Simulation summary

Within DFT-LDA, the (0 0 1) face of diamond-cubic Ge in Fd-3m, cubic (13.0 Å film, hydrogen-capped) (remark: doubtful: it includes the strain energy of another functional's geometry) is found to have an excess energy per unit surface area vs. the bulk and free H$_2$ molecules of 0.371 J m-2. Within DFT (PBE), the (1 1 0) face of 3C-SiC (9.2 Å film, hydrogen-capped) (remark: doubtful: it includes the strain energy of another functional's geometry) is found to have an excess energy per unit surface area vs. the bulk and free H$_2$ molecules of -0.163 J m-2. Within DFT (PBEsol), the (1 1 1) face of diamond cubic Si (19.0 Å film, hydrogen-capped) (remark: doubtful: it includes the strain energy of another functional's geometry) is found to have an excess energy per unit surface area vs. the bulk and free H$_2$ molecules of 0.148 J m-2. The (100) surface of SiGe in Iba2 (10.2 Å film, hydrogen-capped) was studied in revPBE (remark: doubtful: it includes the strain energy of another functional's geometry), where its excess energy per unit surface area vs. the bulk and free H$_2$ molecules equals 0.217 J m-2.